Q: What does LAK on r2SCAN geometries give for an O atom (bonded to 2 In and 2 Zn; 3.72 Å from the defect) at an O vacancy (charge +2; the missing O was bonded to 2 In and 1 Ga; nearest metals Ga at 1.8 Å, In at 2.4 Å, In at 2.6 Å, Zn at 3.2 Å and In at 3.5 Å) in a-InGaZnO (In:Ga:Zn = 5:1:6) (remark: such values missed their lab check; a learned potential made the glass)?
A: The ¹⁷O quadrupolar coupling constant C_Q is 4.30 MHz.

Task: estimate the r2SCAN with semicore states result for an O atom (bonded to 3 In and 1 Ga at 1.98 to 2.47 Å) in a-InGaZnO (In:Ga:Zn = 3:1:1) (defect-free, quenched sample 7) (remark: such values missed their lab check; a learned potential made the glass; the sign means little, as η is near 1).
Answer: ¹⁷O quadrupolar coupling constant C_Q 2.06 MHz

Task: estimate the HSE06 on r2SCAN geometries result for an O atom (of a hydroxyl; neighbours Ga at 2.05 Å (which has 5 O), In at 2.20 Å (6 O), In at 2.47 Å (5 O); H at 1.000 Å; 1.0 Å from the defect) at interstitial H (charge +1; as a hydroxyl; nearest metals Ga at 2.4 Å, In at 2.6 Å, In at 2.7 Å, In at 2.9 Å and In at 3.1 Å) in a-InGaO (In:Ga = 3:1) (remark: such values missed their lab check; a learned potential made the glass).
Answer: ¹⁷O quadrupolar coupling constant C_Q -4.42 MHz and asymmetry parameter of the nuclear quadrupole interaction 0.74

Task: estimate the LAK on r2SCAN geometries result for an O atom (bonded to 1 In and 3 Zn; 2.95 Å from the defect) at interstitial H (charge -1; as H on metal; nearest metals Zn at 1.7 Å, Zn at 1.7 Å, In at 3.2 Å, In at 3.2 Å and Zn at 3.5 Å) in amorphous In-Ga-Zn oxide (In:Ga:Zn = 2:1:2) (remark: such values missed their lab check; a learned potential made the glass; usually not the lowest form at this charge).
Answer: ¹⁷O quadrupolar coupling constant C_Q 2.12 MHz